Simulation summary

When an O atom (bonded to 2 In and 2 Zn; 2.63 Å from the defect) at an O vacancy holding one H (charge -1; as H on metal; the missing O was bonded to 3 In and 1 Zn; nearest metals Zn at 1.6 Å, In at 1.9 Å, In at 2.4 Å, In at 2.4 Å and Ga at 3.5 Å) in glassy InGaZnO4 is calculated with LAK on r2SCAN geometries (remark: such values missed their lab check; a learned potential made the glass; metals trap two of the electrons, and in HSE06 such forms are almost never as stable as charge +1), the nuclear quadrupole coupling constant C_Q of ¹⁷O is -2.59 MHz.